Simulation summary

1. magnesium iodide, 2D sheet: DFT-PBEsol (remark: without LO-TO splitting) maximum zone-center phonon frequency (no LO-TO splitting) 291 cm^-1
2. orthorhombic Ga4As3Bi [Pmm2, no. 25], (001) plane strained biaxially by -1.5%: GFN1-xTB (tight binding) volume 26.8 Å^3/atom